Computed values

| Crystal | Case | Method | Remark | Result |
|---|---|---|---|---|
| amorphous Al2O3 with 7.2 OH/nm² | tricarbonyl(cycloheptatriene)molybdenum adsorbed on a full inhibitor layer of ethanol (bound by EtOH + OH* → C2H5O* + H2O; 5.4 per nm²), less one molecule per cell,, 1.11 nm² surface unit cell | ωB97M-V//r2SCAN+rVV10 | not checked against measurements; one patch of a glass that a learned potential made; the slab has a lower form | molecular adsorption energy, E(surface + molecule) − E(surface) − E(molecule) -1.02 eV |
| SiO2 on Si(001) under 1.5% biaxial tension | interstitial H (charge -1; 5.3 Å into the amorphous SiO2 from the interface; nearest its centre are H at 0.0 Å, Si at 1.5 Å and O at 2.2 Å) in a stack | PBEsol on HSE06 geometries | atoms' shifts narrowly missed their lab check; one small model of the interface | defect-induced initial-state Si 2p core-level shift for one atom 1.5 Å from the defect center -2.08 eV; defect-induced initial-state O 1s core-level shift for one atom 2.2 Å from the defect center -2.43 eV; defect-induced initial-state O 1s core-level shift for one atom 2.3 Å from the defect center -2.44 eV; defect-induced initial-state O 1s binding-energy shift averaged over 2 atoms 2.8 Å from the defect center -1.69 eV; defect-induced initial-state O 1s core-level shift for one atom 3.3 Å from the defect center -0.48 eV; defect-induced initial-state Si 2p core-level shift for one atom 3.4 Å from the defect center -1.54 eV |